A neutral Cd vacancy (next to 1 Se and 3 Te) in Cd5SSeTe3 (Cm) (30-atom cell) was studied in MS1, where its total spin magnetic moment of the cell equals 0.098 μ_B and its largest single-site spin moment (m_max) equals 0.033 μ_B.

Rb2PbGe2Se4 (C2/m) was studied in PBEsol, where its V/N equals 28.9 Å3/atom.

Within r²SCAN, the Al_Si defect in Fe5B2Si (Fmmm) (1-in-4 replacement) (remark: doubtful: it includes the strain energy of another functional's geometry) is found to have a substitution energy of 0.81 eV.

Within optPBE-vdW, Ag2AlBO4 (I-4) (remark: doubtful) is found to have an orientationally averaged effective hole mass (harmonic average) of 3.284 m_e.

The neutral Si_P defect in Ca2Cu4Si3P (P4mm) (calculated in a cell of 40 atoms) was studied in LDA, where its density of states N(E) averaged over approximately EF ± 0.4 eV equals 0.278 states/eV per atom.

Within r²SCAN, Pd7AuIn4 (Cm) (small pair separation) is found to have a density of states N(E) averaged over approximately EF ± 0.4 eV of 0.332 states/eV per atom and an E_int of the pair (< 0 for attraction) of 0.121 eV.

Within LDA, YMnAu4 (P4/mmm) is found to have a total magnetic moment per atom of 0.66 μB per atom.

The (10-10) surface of Y3Ir2NiAl3 (P-62m) (12.0 Å film) was studied in PBEsol, where its density of states N(E) averaged over approximately EF ± 0.2 eV equals 0.762 states/eV per atom.